Computed values

With vdW-DF3-opt2, we obtain for SrAsF in Cmcm (on the lattice of BaAsF) a calculated band gap of 0.00 eV. With HSE06, we obtain for GdAgO2 in R-3m a calculated band gap of 3.74 eV. Calculations on AsSeBr in P3m1 with HSEsol yield a calculated band gap of 1.50 eV. With DSH, we obtain for MgZnBiSbN4 in Pc (+2% biaxial strain in the (001) plane, other dimensions held) a calculated band gap of 1.75 eV. With PBEsol, we obtain for WNbSi3C5 in P3m1 a calculated band gap of 0.00 eV. With HSE06, we obtain for Sn3VS2Se6 in P3m1 a calculated band gap of 0.00 eV. With PBEsol, we obtain for Hf2ScN in P63/mmc (under biaxial strain of +3% in the (10-10) plane, other dimensions fixed) a calculated band gap of 0.00 eV. With PBE0-1/3, we obtain for K2ScTlCl6 in R3 (ordered, space group R3, 30% unlike pairs) a calculated band gap of 6.47 eV. In the lab, unstrained Bi2O3 (phase not stated) shows a band gap of 2.8 eV (300 K, direct). With HSE12, we obtain for epsilon-bismuth oxide in Pccn (biaxial ε∥ = -1.2%, (001) plane) a calculated band gap of 3.54 eV. Calculations on FePtF6 in R-3 with MVS yield a calculated band gap of 0.00 eV. Calculations on yttrium monocarbide in P63/mmc with r2SCAN yield a calculated band gap of 0.00 eV. With BEEF-vdW, we obtain for BaSrMg5Hg5 in Pmmm a calculated band gap of 0.00 eV.